Crystal & Space group & System & Theory & Remark & Result \\
\hline
Au & Fm-3m & in shear on (111) along [1-10], other stresses relaxed & r²SCAN & - & relative volume change at 9.4% shear strain 0.2 %; relative volume change at 10.5% shear strain 0.3 %; relative volume change at 14% shear strain 0.4 % \\
Ag & No. 225 & shear plane (001), shear direction [110], remaining stresses zero & r²SCAN & - & relative volume change at 1.4% shear strain 0.0 %; relative volume change at 3.5% shear strain 0.1 %; relative volume change at 7% shear strain 0.4 %; relative volume change at 10.5% shear strain 0.9 % \\
TaC & Fm-3m & in tension along [110], other stresses relaxed & r²SCAN & past the first instability in r2SCAN & relative change in volume ΔV/V$_0$ under 40% tensile strain 21.2 %; relative change in volume ΔV/V$_0$ under 42.5% tensile strain 22.8 %; relative change in volume ΔV/V$_0$ under 45% tensile strain 24.2 % \\
SiO$_2$ & No. 92 & low cristobalite, [100] uniaxial tensile loading, transverse and shear stresses relaxed & r²SCAN & - & relative change in volume ΔV/V$_0$ under 38.8% tensile strain 14.9 %; relative change in volume ΔV/V$_0$ under 39.4% tensile strain 15.2 %; relative change in volume ΔV/V$_0$ under 40% tensile strain 15.6 %; relative change in volume ΔV/V$_0$ under 40.6% tensile strain 16.2 %; relative change in volume ΔV/V$_0$ under 41.2% tensile strain 16.6 %; relative change in volume ΔV/V$_0$ under 42.5% tensile strain 18.0 % \\
InSb & No. 216 & shear plane (111), shear direction [$\bar{1}$$\bar{1}$2], remaining stresses zero & r²SCAN & - & relative volume change at 1.4% shear strain 0.0 %; relative volume change at 3.5% shear strain 0.0 %; relative volume change at 7% shear strain -0.1 %; relative volume change at 10.5% shear strain -0.2 %; relative volume change at 14% shear strain -0.3 %; relative volume change at 17.5% shear strain -0.4 % \\
Al$_2$MgO$_4$ & No. 227 & spinel, shear system (111)[11$\bar{2}$], other stress components relaxed & r²SCAN & - & relative volume change at 21% shear strain -1.7 %; relative volume change at 24.5% shear strain -2.4 %; relative volume change at 28% shear strain -2.9 %; relative volume change at 31.5% shear strain -3.3 % \\
Co & No. 194 & sheared along [1$\bar{1}$00] on the (0001) plane with hydrostatic pressure held at 4 GPa, remaining stresses relaxed, stress and strain referenced to the hydrostatically compressed crystal & GGA-PBEsol & - & relative volume change at 1.4% shear strain 0.0 %; relative volume change at 3.5% shear strain 0.1 %; relative volume change at 7% shear strain 0.2 %; relative volume change at 8.8% shear strain 0.4 %; relative volume change at 9.5% shear strain 0.4 %; relative volume change at 10.5% shear strain 0.5 % \\
SrF2 & Fm-3m & fluorite-type structure, in tension along [110], other stresses relaxed & r²SCAN & past the first instability in r2SCAN & relative change in volume ΔV/V$_0$ under 15% tensile strain 7.8 %; relative change in volume ΔV/V$_0$ under 17.5% tensile strain 9.6 %; relative change in volume ΔV/V$_0$ under 20% tensile strain 11.4 %; relative change in volume ΔV/V$_0$ under 22.5% tensile strain 13.3 %; relative change in volume ΔV/V$_0$ under 25% tensile strain 15.2 %; relative change in volume ΔV/V$_0$ under 27.5% tensile strain 17.3 % \\
Hf & P63/mmc & in tension along [10-10], other stresses relaxed & r²SCAN & past the first instability in r2SCAN & relative change in volume ΔV/V$_0$ under 7.5% tensile strain 3.2 %; relative change in volume ΔV/V$_0$ under 10% tensile strain 3.9 %; relative change in volume ΔV/V$_0$ under 12.5% tensile strain 4.4 %; relative change in volume ΔV/V$_0$ under 15% tensile strain 4.9 %; relative change in volume ΔV/V$_0$ under 17.5% tensile strain 5.5 %; relative change in volume ΔV/V$_0$ under 20% tensile strain 6.1 % \\
BaF$_2$ & No. 225 & CaF2 prototype, tensile axis ∥ [111], all other σ$_{ij}$ = 0 & r²SCAN & - & relative change in volume ΔV/V$_0$ under 15% tensile strain 7.5 %; relative change in volume ΔV/V$_0$ under 17.5% tensile strain 9.2 %; relative change in volume ΔV/V$_0$ under 20% tensile strain 11.2 % \\
Ru & No. 194 & ordered alloy with In substituting for 1 of 16 Ru atoms, P$\bar{6}$m2 Ru$_{15}$In cell, zero net charge, [0001] tensile loading, transverse and shear stresses relaxed & r²SCAN & run without spin, though a magnetic state lies lower at the highest stress & relative change in volume ΔV/V$_0$ under 1% tensile strain 0.5 %; relative change in volume ΔV/V$_0$ under 2.5% tensile strain 1.3 %; relative change in volume ΔV/V$_0$ under 5% tensile strain 2.7 %; relative change in volume ΔV/V$_0$ under 7.5% tensile strain 4.2 %; relative change in volume ΔV/V$_0$ under 10% tensile strain 5.7 %; relative change in volume ΔV/V$_0$ under 12.5% tensile strain 7.1 % \\
AlCo & No. 221 & under uniaxial tension along [221], all other stress components relaxed & r²SCAN & run without spin, though a magnetic state lies lower at the highest stress; past the first instability in r2SCAN & relative change in volume ΔV/V$_0$ under 17.5% tensile strain 11.0 %; relative change in volume ΔV/V$_0$ under 20% tensile strain 12.2 %; relative change in volume ΔV/V$_0$ under 22.5% tensile strain 13.6 %; relative change in volume ΔV/V$_0$ under 25% tensile strain 15.0 %; relative change in volume ΔV/V$_0$ under 27.5% tensile strain 16.3 %; relative change in volume ΔV/V$_0$ under 30% tensile strain 17.4 % \\
PtAl2 & Fm-3m & fluorite-type structure, in compression along [100], other stresses relaxed & r²SCAN & - & (V − V$_0$)/V$_0$ at 0.8% strain in compression -0.2 %; (V − V$_0$)/V$_0$ at 2% strain in compression -0.5 %; (V − V$_0$)/V$_0$ at 4% strain in compression -1.0 %; (V − V$_0$)/V$_0$ at 6% strain in compression -1.7 %; (V − V$_0$)/V$_0$ at 8% strain in compression -2.4 %; (V − V$_0$)/V$_0$ at 10% strain in compression -3.0 % \\